DFT results

At the DFT-r2SCAN level, LaAuZn2Si (C2, No. 5) shows an a-axis length of 6.048 angstrom, a cell length b of 10.58 angstrom and a cell length c of 4.266 angstrom.
At the OFR2 level, LaAu2Ag2 (I4/mmm, No. 139) shows a DOS near EF (about ±0.2 eV) of 0.419 states/eV per atom.
According to DFT-r2SCAN, a 2D sheet of PbZnTe2 (remark: doubtful) has an E_vac − E_VBM of 5.77 eV.
According to mTASK, a (100) slab of Ag4Al5 (P-1, No. 2) (16.1 Å film) has a calculated energy gap of 0.00 eV.
According to LDA (VWN), a neutral vacant niobium site in Ta2NbRu (Fm-3m, No. 225) (32-atom cell) has a DOS near EF (about ±0.4 eV) of 0.674 states/eV per atom.
According to DFT-HSE06, BaHfS3 (Cmcm) has a calculated direct band gap of 1.211 eV.
At the DFT-PBEsol level, half-Heusler HfIrAs (F-43m, No. 216) shows an isotropic shear modulus μ (Hill approximation) of 63.66 GPa, a Hill-averaged Young's modulus of 170.7 GPa, a C11 of 246.9 GPa, a C12 of 144.6 GPa, a C44 of 73.69 GPa and an isotropic Poisson ratio (VRH) of 0.341.
At the HSEsol level, a (010) slab of CsMgTlTe2 (C2/m, No. 12) (9.4 Å film) shows an electron affinity (EA) of 2.24 eV.
At the DFT-HSE06 level, a (110) slab of Ag4CuAl3 (P2/m, No. 10) (7.4 Å film) (remark: doubtful: it includes the strain energy of another functional's geometry) shows a surface energy σ of 0.79 J/m2.
At the DFT-HSE06 level, Sr2Ca2MgIn3 (R3m, No. 160) shows an incompressibility of 30 GPa.
At the vdW-DF2 level, Sc3Ir2Co (P-3m1, No. 164) shows a DOS near EF (about ±0.4 eV) of 0.379 states/eV per atom, a DOS spin polarization near EF of 16.27 % and a largest on-site spin moment of 0.699 μB.
At the DFT-PBEsol level, CsYCdBr6 (P312, No. 149) shows an incompressibility of 12 GPa.
At the GW (G₀W₀@r2SCAN) level, LiH3Se2O6 (P1) shows a calculated widest gap in the density of states around EF of 7.102 eV and a calculated electronic gap between occupied and empty levels of 7.102 eV. In experiments on LiH3Se2O6 (Pc), the optical gap is 4.9 eV (single crystal, 293 K, optical absorption edge).
According to PET-MAD-S 1.6 (machine-learned potential), the (010) surface of Ti2TaMo6 (C2/m) (13.2 Å film) has a surface energy σ of 2.98 J/m2.
According to r2SCAN+D3(BJ), a 2D sheet of HfPt4S2Se8 (Cm, No. 8) (2 layers) has a nearest-neighbor distance averaged over all atoms of 2.481 angstrom, a thickness between the outermost atoms of 9.209 angstrom and an average layer-to-layer distance of 5.752 angstrom.
At the SG4 level, a (100) slab of CaPdPtGe2 (P4/nmm, No. 129) (8.6 Å film) shows a workfunction of 3.98 eV.
According to DFT-HSE06, a (100) slab of TiWCu (P4/nmm, No. 129) (6.3 Å film) has a DOS near EF (about ±0.2 eV) of 0.569 states/eV per atom.
At the DFT-PBEsol level, a cadmium-on-zinc substitution in La13Zn2 (P-1, No. 2) (1 in 4) shows a substitutional energy of -0.06 eV.
According to r2SCAN+rVV10, Lu2Au2In (P4/mbm) has a DOS near EF (about ±0.4 eV) of 0.498 states/eV per atom.
At the r2SCAN+SOC level, a neutral vacant silicon site (site 2 of 3) in La2Rh3ZnSi4 (P-4m2, No. 115) (40-atom cell, from the pure elements) (remark: doubtful: it includes the strain energy of another functional's geometry) shows a formation energy of 1.95 eV.
At the MACE-MPA-0 (machine-learned potential) level, Zr substituting for La (site 2 of 2) in La6RuIr2Rh (R3) (1 in 18) shows a substitutional energy of 0.55 eV.
At the PET-OMAD-S (machine-learned potential) level, HfTi3In2Al2 (I4mm, No. 107) shows a transverse sound velocity vt of the polycrystalline aggregate of 2.795 km/s and a Debye temperature ΘD from the average sound velocity of 355.4 K.
At the r2SCAN+D3(BJ) level, a neutral vacant calcium site in Ca2HgBr6 (C2/m, No. 12) (27-atom cell) shows an average outward displacement of the defect's nearest neighbors of 0.083 angstrom and a largest displacement of a host atom of 0.789 angstrom.
At the BEEF-vdW level, W5Si3 (C2/c, No. 15) shows a DOS near EF (about ±0.4 eV) of 0.597 states/eV per atom.